Calculated properties

PtMn$_{3}$ (Pm$\bar{3}$m), +3% (110) biaxial strain by MVS -> net moment 2.83 μB/atom